Simulation summary

Formula  Case  Theory  Remark  Core-level O 1s binding-energy shift (relative to its element's mean in the defect-free film, mean over the 6 sites where it's bonded to 2 In and 1 Ga) [eV]  Core-level O 1s binding-energy shift (relative to its element's mean in the defect-free film, mean over the 8 sites where it's bonded to 2 In, 1 Ga and 1 Zn) [eV]  Core-level O 1s binding-energy shift (relative to its element's mean in the defect-free film, mean over the 3 sites where it's bonded to 2 In and 2 Zn) [eV]  Core-level O 1s binding-energy shift (relative to its element's mean in the defect-free film, mean over the 3 sites where it's bonded to 3 In and 1 Ga) [eV]  Core-level O 1s binding-energy shift (relative to its element's mean in the defect-free film, mean over the 4 sites where it's bonded to 1 In and 2 Ga) [eV]  Core-level O 1s binding-energy shift (relative to its element's mean in the defect-free film, mean over the 7 sites where it's bonded to 1 In, 1 Ga and 1 Zn) [eV]
a-InGaZnO4  O atom (of those within 4 Å) whose 1s level changes most at an O vacancy (charge 0)  LAK ΔSCF on r2SCAN geometries  not checked against measurements; a learned potential made the glass; some sites may ionize in a larger cell; some sites include a lasting rearrangement of the glass  -0.38  0.23  -0.58  -0.34  -0.12  -0.07